Computed values

[rSCAN] Mg2SiGeO6 (R3): hole effective mass (harmonic mean over directions) = 2.175 mₑ